Simulation summary

| Crystal | Space group | Theory | Result | experiment |
|---|---|---|---|---|
| Ga4AlAs5 | Imm2 | r²SCAN0 | calculated E<sub>g</sub> 2.47 eV | Al0.2Ga0.8As (alloy, F-43m): band gap 1.7 eV (film, host layers of quantum well solar cell) |
| orthorhombic ordered In<sub>0.25</sub>Al<sub>0.75</sub>P<sub>0.5</sub>Sb<sub>0.5</sub> | Cmm2, orthorhombic | PBE0 | Voigt–Reuss–Hill shear modulus 37.05 GPa; Young's modulus (Voigt–Reuss–Hill average) 93.88 GPa; Poisson's ratio ν<sub>H</sub> in the Hill approximation 0.267; H<sub>V</sub> (empirical estimate) 5.595 GPa; v<sub>L</sub> (polycrystal) 5.375 km s⁻¹; shear sound speed (polycrystalline) 3.031 km s⁻¹ | - |